[one-shot HSE06 on r2SCAN+rVV10 orbitals and geometries] isolated slab with 6 metal-atom layers built from bulk ferroelectric Pca21 HfO₂ in the (001) orientation, polar axis along c, 1×2 supercell (52 Å²) with 2 OH⁻ adsorbed on the positive surface and 2 H⁺ on the negative, 1 Ti substituting for Hf in the positive surface's outermost cation layer (remark: the same calculation in r2SCAN+rVV10 missed its lab check): ΔE_seg(Ti) referenced to the slab centre (favourable if < 0) = -0.995 eV per Ti
[PBEsol on r2SCAN+rVV10 geometries] a free-standing (100) film of 6 cation layers cut from polar orthorhombic (Pca21) Hf0.5Zr0.5O2, polar axis c, Hf and Zr in alternate planes, 1×2 cell, bare, doped with 1 Ti for Hf per 51 Å² cell, dopants in the outermost cation layer at the face with the lower vacuum level before doping (remark: the same calculation in r2SCAN+rVV10 missed its lab check; the doped film is only metastable with the dopants in the middle): ΔE_seg(Ti) referenced to the slab centre (favourable if < 0) = -0.811 eV per Ti